{"formula": "Al2InGaSe4", "sg": "I222", "xc": "GGA-PBEsol", "remark": "doubtful: the cell and its end members may not have kept one structure", "energy of mixing from In3GaSe4 and Al3GaSe4 in the I-42m structure [meV/atom]": -63.50}
{"formula": "In3PAsSb", "sg": "Imm2, No. 44", "case": "neutral P vacancy, 30-atom simulation cell, with respect to the elemental phases", "xc": "SevenNet-0 (machine-learned potential)", "formation energy [eV]": 1.4}